Calculated properties

Task: estimate the DFT (r2SCAN) result for chalcopyrite zinc silicon diphosphide.
Answer: average total dielectric constant (electronic + ionic) 11.2, mean polar optical phonon energy 51 meV and average phonon energy 36 meV
Experimentally, it has a static permittivity of 11.2.